DFT (PBEsol) gives NbAgCo2Ni2 (Imm2) an average bond length from Ni to its 6 closest atoms of 2.352 angstrom.